Calculated properties

Task: estimate the PET-MAD-S 1.6 (machine-learned potential) result for CsTlTcFCl5 (space group Imm2) (remark: doubtful: the cell and its end members may not have kept one structure).
Answer: alloy formation enthalpy from the I4mm parent compounds Cs2TcFCl5 and Tl2TcFCl5 5.746 meV atom⁻¹